SOGGA gives NaSrAs (F-43m) a Poisson's ratio (Hill average) of 0.269, a longitudinal speed of sound in a polycrystal of 4.023 km/s, a transverse speed of sound in a polycrystal of 2.261 km/s and an elastic Debye temperature of 240.5 K.

MACE-MPA-0 (machine-learned potential) gives Fe5Ge3 (Im-3m, no. 229) a Poisson's ratio (Hill average) of 0.308, a longitudinal speed of sound in a polycrystal of 5.234 km/s, a transverse speed of sound in a polycrystal of 2.757 km/s and an elastic Debye temperature of 400.2 K.

r²SCAN predicts that Ca4Ru4BC3 (I4mm) (remark: doubtful) has a Poisson's ratio (Hill average) of 0.234.

HSE06 predicts that Ti4N (Pm-3m, no. 221) has a Poisson's ratio (Hill average) of 0.270, a longitudinal speed of sound in a polycrystal of 7.936 km/s, a transverse speed of sound in a polycrystal of 4.458 km/s and an elastic Debye temperature of 609.5 K.